Calculated properties

Crystal; System; Method; Remark; Result
conversion of H2O and SiH3(GeH3) to GeH3(OH) and SiH4 in an aqueous medium; solutes in molecular (undissociated) form, 1 M in pure water, implicit solvation only; DLPNO-CCSD(T)/CBS//B3LYP-D4 plus ωB97M-V/SMD solvation; checked against only a few measurements; ΔG at 25 °C -4.5 kJ/mol
the aqueous reaction HCl + Si(OH)3(OSi(OH)3) → SiCl(OH)3 + Si(OH)4; undissociated molecules at 1 mol/L in pure water, no explicit solvent; LC-ωPBE-D3(BJ)/SMD//B3LYP-D4; checked against only a few measurements; ΔG at 25 °C 9.8 kJ/mol
conversion of HF and GeH2(OH)(GeH3) to GeH4 and GeH2F(OH) in an aqueous medium; solutes in molecular (undissociated) form, 1 M in pure water, implicit solvation only; ωB97M-V/C-PCM//B3LYP-D4; checked against only a few measurements; ΔG at 25 °C -48.2 kJ/mol
aqueous-phase reaction of Y(OH)2(OYCl2(H2O))(H2O) with HCl to give YCl3(H2O) and Y(OH)3(H2O); solutes in molecular (undissociated) form, 1 M in pure water, implicit solvation only; ωB97M-V/SMD//B3LYP-D4; checked against only a few measurements; "ΔG at 25 °C -21.3 kJ/mol; ΔrE (electronic) -6.8 kJ/mol"
the aqueous reaction H2O2 + Sc(OH)2(OSc(OH)2(H2O))(H2O) → Sc(OH)2(OOH)(H2O) + Sc(OH)3(H2O); undissociated molecules at 1 mol/L in pure water, no explicit solvent; LC-ωPBE-D3(BJ)/SMD//B3LYP-D4; checked against only a few measurements; ΔG at 25 °C 30.0 kJ/mol
process HF + As(OH)2(OAs(OH)2) → AsF(OH)2 + As(OH)3 in the aqueous phase; solutes in molecular (undissociated) form, 1 M in pure water, implicit solvation only; ωB97M-V/C-PCM//B3LYP-D4; checked against only a few measurements; ΔG at 25 °C -33.1 kJ/mol
aqueous reaction Si(OH)3(N(CH3)2) + H3PO4 → CH3(NHCH3) + Si(OH)3(OP(O)(OH)2); solutes in molecular (undissociated) form, 1 M in pure water, implicit solvation only; ωB97M-V/C-PCM//B3LYP-D4; checked against only a few measurements; ΔG at 25 °C -51.4 kJ/mol
conversion of Cl2 and SiH2(SiH3)2 to HCl and SiHCl(SiH3)2 in an aqueous medium; solutes in molecular (undissociated) form, 1 M in pure water, implicit solvation only; ωB97M-V/C-PCM//B3LYP-D4; checked against only a few measurements; ΔG at 25 °C -268.1 kJ/mol
aqueous-phase reaction of Sc(OH)2(OScF(OH)(H2O))(H2O) with HF to give ScF2(OH)(H2O) and Sc(OH)3(H2O); solutes in molecular (undissociated) form, 1 M in pure water, implicit solvation only; PBE0-D3(BJ)/SMD//B3LYP-D4; "checked against only a few measurements; the continuum hydrates HF too weakly"; ΔG at 25 °C -25.4 kJ/mol
conversion of HOCl and SiH(SiH3)3 to HCl and SiH(SiH3)2(OSiH3) in an aqueous medium; solutes in molecular (undissociated) form, 1 M in pure water, implicit solvation only; r²SCAN-D4/SMD//B3LYP-D4; checked against only a few measurements; ΔG at 25 °C -383.0 kJ/mol
conversion of HCl and Hf(OH)3(NH2) to NH3 and HfCl(OH)3 in an aqueous medium; solutes in molecular (undissociated) form, 1 M in pure water, implicit solvation only; ωB97M-V/SMD//B3LYP-D4; checked against only a few measurements; "ΔG at 25 °C -122.9 kJ/mol; ΔrE (electronic) -115.0 kJ/mol"
conversion of HF and Si(NH2)3(NHSiH3) to NH3 and SiF(NH2)2(NHSiH3) in an aqueous medium; solutes in molecular (undissociated) form, 1 M in pure water, implicit solvation only; PBE0-D3(BJ)/SMD//B3LYP-D4; "checked against only a few measurements; the continuum hydrates HF too weakly"; ΔG at 25 °C -90.0 kJ/mol